* Zr3S2Se4 (space group P-3m1), +1% (0001) biaxial strain: rVV10 (remark: without LO-TO splitting) maximum zone-center phonon frequency (no LO-TO splitting) 298 cm^-1
* Na2InGaH4 (space group Amm2), uniaxially strained by +1.6% along [001]: GGA-PBEsol (remark: without LO-TO splitting) maximum zone-center phonon frequency (no LO-TO splitting) 1612 cm^-1
* Ni2CuSn (space group I4/mmm): PET-MAD-S 1.6 (machine-learned potential) (remark: without LO-TO splitting) maximum zone-center phonon frequency (no LO-TO splitting) 240 cm^-1
* TiTaNiAu (space group P4mm): GGA-PBEsol (remark: without LO-TO splitting) maximum zone-center phonon frequency (no LO-TO splitting) 266 cm^-1
* GaB3PAs3 (space group Cm): GFN1-xTB (tight binding) (remark: without LO-TO splitting) maximum zone-center phonon frequency (no LO-TO splitting) 680 cm^-1
* ZrSiC2 (space group P63mc): vdW-DF2 (remark: without LO-TO splitting) maximum zone-center phonon frequency (no LO-TO splitting) 742 cm^-1
* BaRh2Sb2 (space group I4/mmm): HISS (remark: without LO-TO splitting) maximum zone-center phonon frequency (no LO-TO splitting) 236 cm^-1
* SrAg5 (space group F-43m), under an applied pressure of 1 GPa: PET-OMat-S (machine-learned potential) (remark: without LO-TO splitting) maximum zone-center phonon frequency (no LO-TO splitting) 210 cm^-1